hexagonal Nb3VS8 (space group P-6m2); r2SCAN+D3(BJ); elastic constant C13: 10.48 GPa; elastic constant C33: 48.60 GPa; elastic constant C44: 13.35 GPa; largest spin moment on one atom: 1.072 μB; Poisson's ratio (Hill average): 0.248
hexagonal FeNi5 (space group P-62m); DFT-PBEsol; elastic constant C13: 133.8 GPa; elastic constant C33: 412.9 GPa; elastic constant C44: 76.84 GPa; largest spin moment on one atom: 2.735 μB; Poisson's ratio (Hill average): 0.316; longitudinal speed of sound in a polycrystal: 6.192 km/s
tetragonal V2CrRh9 (space group P4/mmm); DFT-r2SCAN; elastic constant C13: 183.4 GPa; elastic constant C33: 415.5 GPa; elastic constant C44: 199.0 GPa; largest spin moment on one atom: 2.758 μB; Poisson's ratio (Hill average): 0.244; longitudinal speed of sound in a polycrystal: 6.538 km/s
tetragonal Fe2Ir4GaAl (space group P4/mmm); DFT (LDA); elastic constant C13: 233.9 GPa; elastic constant C33: 347.5 GPa; elastic constant C44: 143.3 GPa; largest spin moment on one atom: 3.019 μB; orbital moment of the most magnetic element: 0.076 μB; Poisson's ratio (Hill average): 0.338
tetragonal CdHf2Mo (space group P4/mmm); DFT-PBEsol; elastic constant C13: 98.30 GPa; elastic constant C33: 139.1 GPa; elastic constant C44: 54.25 GPa; Poisson's ratio (Hill average): 0.323; longitudinal speed of sound in a polycrystal: 3.995 km/s; transverse speed of sound in a polycrystal: 2.042 km/s
TaMoC2 (space group P-6m2); HSEsol; elastic constant C13: 157.7 GPa; elastic constant C33: 927.5 GPa; elastic constant C44: 185.6 GPa; Poisson's ratio (Hill average): 0.256; longitudinal speed of sound in a polycrystal: 7.385 km/s; transverse speed of sound in a polycrystal: 4.229 km/s
tetragonal Ir2CoNiAl4 (space group P4mm); DFT-PBEsol; elastic constant C13: 170.9 GPa; elastic constant C33: 276.4 GPa; elastic constant C44: 136.3 GPa; largest spin moment on one atom: 0.473 μB; Poisson's ratio (Hill average): 0.284; longitudinal speed of sound in a polycrystal: 5.908 km/s
tetragonal CoNi5In2 (space group I4/mmm); HISS (remark: doubtful: the cell isn't fully relaxed); elastic constant C13: 94.50 GPa; elastic constant C33: 131.3 GPa; elastic constant C44: 79.26 GPa; largest spin moment on one atom: 1.999 μB; Poisson's ratio (Hill average): 0.327; longitudinal speed of sound in a polycrystal: 4.335 km/s
1T-niobium diselenide; HSE06+D3(BJ); elastic constant C13: 22.01 GPa; elastic constant C33: 83.67 GPa; elastic constant C44: 36.06 GPa; Poisson's ratio (Hill average): 0.185
trigonal Fr3HCl2 (space group P-3m1); HSEsol; elastic constant C13: 9.57 GPa; elastic constant C33: 18.24 GPa; elastic constant C44: 9.99 GPa; Poisson's ratio (Hill average): 0.279; longitudinal speed of sound in a polycrystal: 1.991 km/s; transverse speed of sound in a polycrystal: 1.103 km/s
1T-vanadium disulfide (space group P-3m1); r2SCAN+D3(BJ); elastic constant C13: 15.89 GPa; elastic constant C33: 50.03 GPa; elastic constant C44: 17.27 GPa; Poisson's ratio (Hill average): 0.207
rhombohedral Sr2RhAl (space group R3m); DFT-r2SCAN; elastic constant C13: 10.10 GPa; elastic constant C33: 35.61 GPa; elastic constant C44: 4.41 GPa; Poisson's ratio (Hill average): 0.355; longitudinal speed of sound in a polycrystal: 3.226 km/s; transverse speed of sound in a polycrystal: 1.527 km/s
tetragonal ordered Al0.8Ga0.2N (space group I-4); DFT-PBEsol; elastic constant C13: 156.4 GPa; elastic constant C33: 284.8 GPa; elastic constant C44: 173.8 GPa; Poisson's ratio (Hill average): 0.256; Vickers hardness (empirical estimate): 17.57 GPa; longitudinal speed of sound in a polycrystal: 9.579 km/s
trigonal RbIrS2 (space group P-3m1); DFT-PBEsol; elastic constant C13: 39.76 GPa; elastic constant C33: 118.2 GPa; elastic constant C44: 31.73 GPa; Poisson's ratio (Hill average): 0.274; longitudinal speed of sound in a polycrystal: 4.435 km/s; transverse speed of sound in a polycrystal: 2.473 km/s
hexagonal ScAs (scandium arsenide) (space group P6_3/mmc); DFT-PBEsol; elastic constant C13: 56.43 GPa; elastic constant C33: 199.4 GPa; elastic constant C44: 74.78 GPa; Poisson's ratio (Hill average): 0.238; longitudinal speed of sound in a polycrystal: 5.888 km/s; transverse speed of sound in a polycrystal: 3.453 km/s
rhombohedral Cs2Rb2HgSb2 (space group R-3m); DFT-r2SCAN; elastic constant C13: 6.38 GPa; elastic constant C33: 28.87 GPa; elastic constant C44: 1.98 GPa; Poisson's ratio (Hill average): 0.339; longitudinal speed of sound in a polycrystal: 2.066 km/s; transverse speed of sound in a polycrystal: 1.019 km/s